At the DD-RSH-CAM level, iridium at the hafnium position in monoclinic HfO2 (remark: spin-orbit coupling matters here, and is left out; less sure for a partly filled d or f shell; an unsure finite-size correction) shows an ε(3-/5-) − E_v of 6.18 eV and an E_c − ε(3-/5-) of 0.66 eV.